formula  system  theory  remark  result
isolated Si⁰–Te⁰ atom pair  lowest electronic state found, head-on collision, by centre-of-mass energy  scalar-relativistic CCSD(T)  not checked against measurements  apsis of the collision at 1 eV 1.758 angstrom; apsis of the collision at 3 eV 1.700 angstrom; apsis of the collision at 10 eV 1.562 angstrom; apsis of the collision at 30 eV 1.350 angstrom; apsis of the collision at 100 eV 1.051 angstrom; apsis of the collision at 300 eV 0.801 angstrom
an isolated pair of neutral Ti atoms  lowest electronic state found, head-on collision, by centre-of-mass energy  scalar-relativistic MP2  not checked against measurements; far from CCSD(T), as second order isn't enough  apsis of the collision at 10 eV 1.296 angstrom; apsis of the collision at 30 eV 1.135 angstrom